When a neutral lithium interstitial in YUO4 in I41/amd (24-atom supercell) is calculated with optPBE-vdW (remark: doubtful), the density of states within about 0.4 eV of the Fermi level is 0.703 states/eV per atom and the spin polarisation near the Fermi level is 89.83 %.
When phosphorus at the oxygen position (5-fold site) in Ca2ZrO4 in Pbam (on 1 of 16 sublattice sites) is calculated with DFT (PBEsol), the calculated widest gap near the Fermi level is 1.627 eV and the calculated gap between filled and empty levels is 0.398 eV.